DFT results

| Crystal | Space group | System | Theory | Result |
|---|---|---|---|---|
| Hf2MnSe3S3 | Cm | on the lattice of Ti2MnSe3S3 | HISS | net moment 0.33 μB per atom |
| MgFeSn | P4/nmm | spins up-down-up-down | PBEsol | largest spin moment on one atom 2.102 μB; energy relative to the parallel start 79.29 meV per Fe atom; density of states within about 0.4 eV of the Fermi level 0.867 states/eV per atom |
| LaY₃Si₄ | Cm | Cm order with 44% unlike pairs | r²SCAN | energy of formation -0.84 eV per atom |
| TiIrCu₄ | F4̄3m | -1.2% biaxial strain in the (001) plane | LDA | density of states within about 0.2 eV of the Fermi level 0.736 states/eV per atom; energy relative to the unstrained cell 4.291 meV/atom; mean in-plane stress, positive in tension -4.955 GPa |